Simulation summary

Q: What does HSEsol give for phi-AgIn2 (space group I4/mcm) (+1% uniaxial strain along [110])?
A: The computed band gap E_g is 0.00 eV.
As measured, unstrained AgIn2 (C16, I4/mcm) has a band gap of 0 eV (a metal, no gap).

Q: What does GGA-PBEsol give for tetragonal AgNaIn2Se4 (space group No. 121)?
A: The computed band gap E_g is 0.36 eV.

Q: What does r²SCANh give for triclinic C10H12N2O8S2 (space group No. 2) (under biaxial strain of -2% in the (001) plane)?
A: The computed band gap E_g is 4.76 eV.

Q: What does LDA give for C49 ZrSi2 (pressure: 20 GPa)?
A: The computed band gap E_g is 0.00 eV.
In experiments on ZrSi2 (Cmcm) at ambient pressure, the band gap is 0 eV (metallic, no gap).

Q: What does r²SCAN0 give for orthorhombic Ag2CdSnSe4 (space group No. 42)?
A: The computed band gap E_g is 1.58 eV.

Task: estimate the HSE12 result for monoclinic Ca2CoNi3 (space group No. 12) (+1.2% [010] uniaxial strain).
Answer: computed band gap E_g 0.00 eV

Q: What does HSE give for hexagonal Ba2AuZn2Sb3 (space group No. 194) (pressure: 0.5 GPa)?
A: The computed band gap E_g is 0.00 eV.

Task: estimate the GW (G0W0 from HSE06) result for monoclinic SO2 (space group No. 4).
Answer: computed band gap E_g 6.69 eV

Q: What does GGA-PBEsol give for MgPb3Sn2Se6 (space group P3m1) (-2% uniaxial strain along [11-20])?
A: The computed band gap E_g is 0.00 eV.

Q: What does HSE06+D3 give for monoclinic C5H5FIN (space group No. 11) (pressure: 1.5 GPa)?
A: The computed band gap E_g is 2.99 eV.

Q: What does LDA give for orthorhombic Cd3SiO (space group No. 74) (lattice parameters set to Ca3SiO values)?
A: The computed band gap E_g is 0.00 eV.

Q: What does r²SCAN give for monoclinic SnSbSe2 (space group No. 11) (under biaxial strain of -0.5% in the (001) plane)?
A: The computed band gap E_g is 0.00 eV.

Q: What does DD-r²SCANH give for rhombohedral LiNbO3 (space group No. 161) (sheared by +4.5% between the [0001] and [11-20] axes)?
A: The computed band gap E_g is 5.58 eV.
Measurements on unstrained LiNbO3 (R3c) find a band gap of 4.0 eV (approximate).

Q: What does B3LYP give for trigonal In3NP2 (space group No. 156) (remark: doubtful: the run may have ended in a false, metastable or unconverged electronic or spin state)?
A: The computed band gap E_g is 0.00 eV.

Q: What does r²SCAN give for tetragonal Mg2ZrTiO6 (space group No. 123)?
A: The computed band gap E_g is 1.26 eV.

Q: What does HSEsol give for tetragonal Ru2Al3 (space group No. 139) (+1.5% [100] uniaxial strain)?
A: The computed band gap E_g is 0.00 eV.

Task: estimate the rMS-RPBEl result for trigonal Fe8CoNi (space group No. 156).
Answer: computed band gap E_g 0.00 eV

Task: estimate the TASK result for antifluorite Rb2O.
Answer: computed band gap E_g 3.86 eV

Q: What does HSE give for tetragonal MoB (+1% [001] uniaxial strain)?
A: The computed band gap E_g is 0.00 eV.
Experiment gives unstrained MoB (α, I41/amd) a band gap of 0 eV (metallic, no gap).

Task: estimate the HSE result for trigonal In3NAs2 (space group No. 156) (pressure: 2 GPa).
Answer: computed band gap E_g 0.00 eV

Task: estimate the HSE06+D3(BJ) result for monoclinic CH4As2Te (space group No. 14).
Answer: computed band gap E_g 1.87 eV

Task: estimate the B3PW91 result for stannite Cu2ZnSnSe4 (sheared by +6.75% between the [110] and [001] axes) (remark: doubtful: the step to a band edge, which was taken from another method's bands, may not hold here).
Answer: computed band gap E_g 0.74 eV
In the lab, unstrained Cu2ZnSnSe4 (tetragonal, I-4) shows a band gap of 1.0 eV.

Task: estimate the GW (G0W0 from HSE06) result for hexagonal BaLiBi (space group No. 194).
Answer: computed band gap E_g 1.37 eV

Q: What does evGW0@r²SCAN give for K2S3 (space group Cmc21)?
A: The computed band gap E_g is 3.42 eV.

Q: What does HSE06+D3 give for hexagonal Xe (space group No. 194) (under biaxial strain of -3.6% in the (0001) plane)?
A: The computed band gap E_g is 7.35 eV.
When unstrained Xe (solid) is measured, the band gap is 9.28 eV (Wannier exciton series limit, exciton absorption spectra).

Task: estimate the HSE result for rhombohedral TiPt2S3Se3 (space group No. 146) (lattice parameters set to TiSn2S3Se3 values).
Answer: computed band gap E_g 1.56 eV

Q: What does r²SCAN+rVV10 give for orthorhombic MoOs3 (space group No. 59) (lattice parameters set to CrOs3 values)?
A: The computed band gap E_g is 0.00 eV.

Task: estimate the GGA-PBEsol result for monoclinic Ag2Li2MoO4 (space group No. 12).
Answer: computed band gap E_g 0.00 eV

Task: estimate the rSCAN result for hexagonal Sc2NbB6 (space group No. 191) (sheared by +5.4% between the [11-20] and [1-100] axes).
Answer: computed band gap E_g 0.00 eV

Q: What does HSE06+D3(BJ) give for orthorhombic W3NbS6Te2 (space group No. 44)?
A: The computed band gap E_g is 0.00 eV.

Q: What does HSE give for PtPdV6Si4 (space group Pm) (-3% uniaxial strain along [010])?
A: The computed band gap E_g is 0.00 eV.

Task: estimate the HSE result for Al4NP2As (space group Pm) (on the lattice of Ga4NP2As).
Answer: computed band gap E_g 0.44 eV